Computed values

PBEsol predicts that the band of the rock of CH3 bonded to N (mixed with the rock of CH3 bonded to C; the higher in wavenumber of 2 such; 2 modes per cell) at the reacting site before the step O-H* + (O)2Hf(NEtMe)2* → (O)3Hf(NEtMe)* + HNEtMe (earlier: Hf(NEtMe)4 binds at O-H and loses NEtMe as HNEtMe, then the grafted group loses NEtMe as HNEtMe to another O-H) on a-SiO2 terminated by OH at an areal density of 4.1 nm⁻² (supercell cross-section 1.5 nm²) (remark: not checked against measurements; one small patch, and a learned potential made the glass; rough, from few k-points) has an IR intensity per cell summed over both in-plane directions of 50 km/mol.